Computed values

## indium gallium zinc oxide (ZnInGaO4) (space group R3m, #160), Ca-on-In substitution, ordered structure, charge state -1, phonon-carrier scattering neglected, defect concentration 1×10²⁰ cm⁻³, directionally averaged
r2SCAN + T-matrix and Boltzmann transport results
remark: this method missed its lab check on dopants that give free carriers; the defect's scattering is probably a little low; the real, disordered material conducts heat much less well; probably a little high, from the phonon mesh
reduction of the lattice thermal conductivity at 300 K: 7.2 %
added thermal resistivity at 300 K: 3.1 m K/kW

## 3C-silicon carbide, F interstitial defect, charge -1, defect conc. 1E20 cm-3, w/o free-carrier scattering
PBEsol (partly with r2SCAN force constants) + T-matrix and Boltzmann transport results
remark: the same calculation in r2SCAN missed its lab check on dopants that give free carriers; the defect's scattering is probably a little low; may not be converged in the phonon mesh
reduction of the lattice thermal conductivity at 300 K: 39 %
added thermal resistivity at 300 K: 1.3 m K/kW

## zinc-blende aluminum arsenide (space group F-43m, #216), O-on-As substitution, q = +1, O relaxed off-site, no electron–phonon scattering, defect density 1e20 cm⁻³
HSE06 (partly with r2SCAN force constants) + T-matrix and Boltzmann transport results
remark: the same calculation in r2SCAN missed its lab check on dopants that give free carriers; the defect's scattering is probably a little low
reduction of the lattice thermal conductivity at 300 K: 68 %
added thermal resistivity at 300 K: 21 m K/kW

## monoclinic gallium oxide, gallium vacancies, direction-averaged, octahedral Ga position, defect charge -3, N_defect = 1 x 10^20 cm^-3, carrier scattering of phonons omitted
r2SCAN + T-matrix and Boltzmann transport results
remark: this method missed its lab check on dopants that give free carriers; the defect's scattering is probably a little low; probably a little high, from the phonon mesh; a lower structure may have been missed; this charge state may not be the stable one
reduction of the lattice thermal conductivity at 300 K: 27 %
added thermal resistivity at 300 K: 20 m K/kW

## zinc-blende InAs (space group F-43m), Hf on In's site, charge +1, no free-carrier scattering, 1e20 defects/cm³
PBEsol (partly with r2SCAN force constants) + T-matrix and Boltzmann transport results
remark: the same calculation in r2SCAN missed its lab check on dopants that give free carriers; the defect's scattering is probably a little low; the host's gap nearly or wholly closes in this functional
reduction of the lattice thermal conductivity at 300 K: 39 %
added thermal resistivity at 300 K: 31 m K/kW

## wurtzite ZnO (space group P63mc), Al on Zn's site, charge +1, no free-carrier scattering, 1e20 defects/cm³, averaged over directions
r2SCAN + T-matrix and Boltzmann transport results
remark: this method missed its lab check on dopants that give free carriers; the defect's scattering is probably a little low
reduction of the lattice thermal conductivity at 300 K: 17 %
added thermal resistivity at 300 K: 4.3 m K/kW

## zinc-blende GeSi (space group F-43m), Be on Si's site, ordered model, charge -2, no free-carrier scattering, 1e20 defects/cm³
PBEsol (partly with r2SCAN force constants) + T-matrix and Boltzmann transport results
remark: the same calculation in r2SCAN missed its lab check on dopants that give free carriers; the change in the bonds probably reaches beyond the atoms calculated; the real, disordered material conducts heat much less well
reduction of the lattice thermal conductivity at 300 K: 24 %
added thermal resistivity at 300 K: 2.8 m K/kW

## hexagonal gallium nitride, Ru-on-Ga substitution, direction-averaged, q = +1, n_def = 1e20 cm⁻³, carrier-phonon scattering not included
HSE06 (partly with r2SCAN force constants) + T-matrix and Boltzmann transport results
remark: the same calculation in r2SCAN missed its lab check on dopants that give free carriers; the defect's scattering is probably a little low; from a small supercell, whose images affect the defect strongly
reduction of the lattice thermal conductivity at 300 K: 37 %
added thermal resistivity at 300 K: 2.5 m K/kW

## diamond cubic silicon (space group Fd-3m, #227), substitutional I dopant, charge +1, defect conc. 1E20 cm-3, w/o free-carrier scattering
r2SCAN + T-matrix and Boltzmann transport results
remark: this method missed its lab check on dopants that give free carriers; rough, as its electronic state depends on the k-points
reduction of the lattice thermal conductivity at 300 K: 66 %
added thermal resistivity at 300 K: 12 m K/kW

## beta-Si3N4 (space group P63/m), C on Si's site, charge -2, C relaxed off the site, no free-carrier scattering, 1e20 defects/cm³, averaged over directions
HSE06 (partly with r2SCAN force constants) + T-matrix and Boltzmann transport results
remark: the same calculation in r2SCAN missed its lab check on dopants that give free carriers; the defect's scattering is probably a little low; this method makes the pure crystal's conductivity far too high; a defect's relative effect may be much too large
reduction of the lattice thermal conductivity at 300 K: 45 %

## carbon (C) (space group Fd-3m, #227), substitutional Sr dopant, charge state -1, 1 unpaired electron, free-carrier scattering neglected, defect concentration 1 × 10²⁰ cm⁻³
r2SCAN + T-matrix and Boltzmann transport results
remark: this method missed its lab check on dopants that give free carriers; leaves out scattering by the defect's spin or reorientation; its structure depends on the supercell's size
reduction of the lattice thermal conductivity at 300 K: 84 %
added thermal resistivity at 300 K: 2.3 m K/kW

## zinc-blende AlP (space group F-43m), Y on Al's site, neutral, 1e20 defects/cm³
r2SCAN + T-matrix and Boltzmann transport results
remark: this method missed its lab check
reduction of the lattice thermal conductivity at 300 K: 59 %
added thermal resistivity at 300 K: 14 m K/kW

## α-beryllium oxide, Zn-on-Be substitution, direction-averaged, q = -2, n_def = 1e20 cm⁻³, carrier-phonon scattering not included
r2SCAN + T-matrix and Boltzmann transport results
remark: this method missed its lab check on dopants that give free carriers; the defect's scattering is probably a little low
reduction of the lattice thermal conductivity at 300 K: 70 %
added thermal resistivity at 300 K: 6.7 m K/kW

## AlSb (space group F-43m), O on Sb's site, charge -1, O relaxed off the site, no free-carrier scattering, 1e20 defects/cm³
PBEsol (partly with r2SCAN force constants) + T-matrix and Boltzmann transport results
remark: the same calculation in r2SCAN missed its lab check on dopants that give free carriers; the defect's scattering is probably a little low
reduction of the lattice thermal conductivity at 300 K: 72 %
added thermal resistivity at 300 K: 62 m K/kW

## c-boron nitride, P-on-B substitution, charge +2, defect conc. 1E20 cm-3, w/o free-carrier scattering
r2SCAN + T-matrix and Boltzmann transport results
remark: this method missed its lab check on dopants that give free carriers; the defect's scattering is probably a little low
reduction of the lattice thermal conductivity at 300 K: 39 %
added thermal resistivity at 300 K: 0.80 m K/kW

## diamond-cubic Ge (space group Fd-3m), P on Ge's site, charge +1, no free-carrier scattering, 1e20 defects/cm³
HSE06 (partly with r2SCAN force constants) + T-matrix and Boltzmann transport results
remark: the same calculation in r2SCAN missed its lab check on dopants that give free carriers
reduction of the lattice thermal conductivity at 300 K: 12 %
added thermal resistivity at 300 K: 2.1 m K/kW

## c-indium oxide, C-on-O substitution, charge state -1, 1 unpaired electron, free-carrier scattering neglected, defect concentration 1 × 10²⁰ cm⁻³
HSE06 (partly with r2SCAN force constants) + T-matrix and Boltzmann transport results
remark: the same calculation in r2SCAN missed its lab check on dopants that give free carriers; the defect's scattering is probably a little low; leaves out scattering by the defect's spin or reorientation; the change in the bonds probably reaches beyond the atoms calculated
reduction of the lattice thermal conductivity at 300 K: 9.6 %
added thermal resistivity at 300 K: 8.3 m K/kW

## 3C-gallium phosphide, O interstitial defect, neutral defects at 1e20 cm⁻³
r2SCAN + T-matrix and Boltzmann transport results
remark: this method missed its lab check; rough, as an atom is too loosely held to be harmonic
reduction of the lattice thermal conductivity at 300 K: 48 %
added thermal resistivity at 300 K: 8.7 m K/kW

## zinc-blende indium phosphide, S-on-P substitution, charge +1, defect conc. 1E20 cm-3, w/o free-carrier scattering
HSE06 (partly with r2SCAN force constants) + T-matrix and Boltzmann transport results
remark: the same calculation in r2SCAN missed its lab check on dopants that give free carriers; the defect's scattering is probably a little low
reduction of the lattice thermal conductivity at 300 K: 30 %
added thermal resistivity at 300 K: 5.9 m K/kW

## zinc-blende boron phosphide, N interstitial defect, charge +1, defect conc. 1E20 cm-3, w/o free-carrier scattering
HSE06 (partly with r2SCAN force constants) + T-matrix and Boltzmann transport results
remark: the same calculation in r2SCAN missed its lab check on dopants that give free carriers; from a small supercell, whose images affect the defect strongly
reduction of the lattice thermal conductivity at 300 K: 63 %
added thermal resistivity at 300 K: 3.1 m K/kW

## zinc-blende gallium arsenide, N interstitial defect, charge -1, defect conc. 1E20 cm-3, w/o free-carrier scattering
HSE06 (partly with r2SCAN force constants) + T-matrix and Boltzmann transport results
remark: the same calculation in r2SCAN missed its lab check on dopants that give free carriers; the defect's scattering is probably a little low; from a small supercell, whose images affect the defect strongly; rough, as an atom is too loosely held to be harmonic
reduction of the lattice thermal conductivity at 300 K: 56 %
added thermal resistivity at 300 K: 28 m K/kW

## corundum (alumina), Mn-on-Al substitution, q = -1, S = 5/2, n_def = 1×10²⁰ cm⁻³, without phonon–carrier scattering, orientational average
PBEsol (partly with r2SCAN force constants) + T-matrix and Boltzmann transport results
remark: the same calculation in r2SCAN missed its lab check on dopants that give free carriers; the defect's scattering is probably a little low; leaves out scattering by the defect's spin or reorientation
reduction of the lattice thermal conductivity at 300 K: 19 %
added thermal resistivity at 300 K: 6.2 m K/kW

## MgO (space group Fm-3m), Ga on Mg's site, charge +1, no free-carrier scattering, 1e20 defects/cm³
HSE06 (partly with r2SCAN force constants) + T-matrix and Boltzmann transport results
remark: the same calculation in r2SCAN missed its lab check on dopants that give free carriers; the defect's scattering is probably a little low
reduction of the lattice thermal conductivity at 300 K: 18 %
added thermal resistivity at 300 K: 4.0 m K/kW